DFT results

Calculations on the (11-20) surface of Rh2Co3Ni (P3m1) (7.7 Å film) with vdW-DF-cx yield a computed VBM–CBM gap of 0.00 eV. Calculations on Na2BeSiSe4 (No. 82) with GW (G0W0 from r2SCAN) yield a computed VBM–CBM gap of 4.33 eV. Calculations on a (100)-oriented surface of inverse perovskite Sr3GeO (No. 62) (10.6 Å film) with HISS+SOC yield a computed VBM–CBM gap of 0.36 eV. With PBEsol, we obtain for Al5Nb12SiC6 (No. 189) a computed VBM–CBM gap of 0.00 eV. Calculations on CuMnZr2 (No. 123) with r2SCAN yield a computed VBM–CBM gap of 0.00 eV. With HSE06, we obtain for a (110)-oriented surface of IrFe2Zr3 (No. 123) (6.8 Å film) a computed VBM–CBM gap of 0.00 eV. With PBEsol, we obtain for a (100)-oriented surface of AgRhTe4 (No. 10) (20.5 Å film) a computed VBM–CBM gap of 0.00 eV. With EV93, we obtain for a two-dimensional (2D) nanosheet of AlSiTe (No. 166) (1 layer) a computed VBM–CBM gap of 1.83 eV.